According to DFT (PBEsol), Ge2 Ni1 Ru1 (P2_1) (biaxial ε∥ = -1.6%, (010) plane) has a lattice parameter a of 4.621 Å, a b-axis lattice constant of 4.852 Å, a unit-cell edge length c of 4.659 Å, a mass density of 9.698 g/cm^3, a mean distance to the closest neighbouring atom of 2.402 Å and a shortest center-to-vertex distance in the Ru coordination polyhedron of 2.414 Å.
According to DFT (PBEsol), LuTaO4 (lutetium tantalate) (P-4m2) has a harmonic average of the effective mass of holes over crystal directions of 1.396 m0.